Computed values

## GeO(010) surface (P2_12_12_1)
r2SCAN results
ionization energy: 5.57 eV

## K2SnB2O6 (R-3m)
r2SCAN results
energy of formation: -2.30 eV/atom

## In2IrSr(010) surface (Cmcm)
r²SCAN+rVV10 results
surface energy: 0.90 J/m2

## CuScSi (P-62m)
r²SCAN, from the optical spectrum results
plasma energy of the free electrons: 2.18 eV